DFT results

* GeSi₃ (space group R3̄), +1% biaxial (0001) strain at constant perpendicular cell length: r2SCAN (remark: doubtful: the average over energy may be far from the value at the Fermi level itself, and can even change the other way) average DOS within approximately ±0.2 eV of the Fermi level 0.062 states/eV per atom
* Ge₂Se₃ (space group R3̄): r2SCAN average DOS within approximately ±0.2 eV of the Fermi level 0.391 states/eV per atom
* Rh3CuAl2 (space group P4/mmm): HSE06 average DOS within approximately ±0.2 eV of the Fermi level 0.315 states/eV per atom
* Pd₂Zn₃ (space group R3̄m): LDA average DOS within approximately ±0.2 eV of the Fermi level 0.195 states/eV per atom
* TaV₂Si₆ (space group C222): HISS average DOS within approximately ±0.2 eV of the Fermi level 0.287 states/eV per atom
* Zr3AgZn2 (space group P4/mmm), +0.8% biaxial strain in the (001) plane: r2SCAN average DOS within approximately ±0.2 eV of the Fermi level 0.632 states/eV per atom, strain energy 0.560 meV/atom, direction-averaged in-plane stress σip (positive for tension) 0.592 GPa
* PdNi₂Ge₄ (space group R3̄m): GAM average DOS within approximately ±0.2 eV of the Fermi level 0.352 states/eV per atom
* ZrInAl₂ (space group P4/mmm): r2SCAN-L average DOS within approximately ±0.2 eV of the Fermi level 0.513 states/eV per atom
* Mn3Pd (space group Pm-3m): r2SCAN average DOS within approximately ±0.2 eV of the Fermi level 0.814 states/eV per atom, Fermi-surface average of vF 3.584 10⁵ m/s, DOS spin polarization near EF -64.48 %, maximum local spin moment 3.591 μ_B
* Mg4TaO5 (space group I4/m): rSCAN average DOS within approximately ±0.2 eV of the Fermi level 0.509 states/eV per atom
* WPt₅ (space group P6̄2m), at a pressure of 6 GPa: WC average DOS within approximately ±0.2 eV of the Fermi level 1.054 states/eV per atom
* Ti2VGeSi5 (space group C2): PBEsol average DOS within approximately ±0.2 eV of the Fermi level 0.346 states/eV per atom, polycrystalline shear modulus in the Voigt-Reuss-Hill approximation 134.6 GPa, Young's modulus (Voigt–Reuss–Hill average) 315.0 GPa, Poisson's ratio (Hill) 0.170, polycrystalline longitudinal elastic wave velocity vl 8.334 km/s, transverse wave speed cT in a polycrystalline solid 5.253 km/s